Simulation summary

1. SrCuGa2Al (space group I-4m2, no. 119), Ni dopant on a Cu site, on 1 of 5 sublattice sites: PET-OMat-S (machine-learned potential) substitution energy -0.18 eV
2. In5P2As3 (space group C2), Si substituting for P, 1 in 6: DFT (PBEsol) substitution energy 1.56 eV
3. RbK2I3 (space group Immm, no. 71), Cs dopant on a K site, on 1 of 10 sublattice sites: PET-MAD-S 1.6 (machine-learned potential) substitution energy -0.04 eV
4. Sc2HfIr9 (space group P4/mmm, no. 123), Cu dopant on an Ir site (site 1 of 4), on 1 of 18 sublattice sites: hybrid DFT (HSE06) (remark: doubtful: it includes the strain energy of another functional's geometry) substitution energy 0.88 eV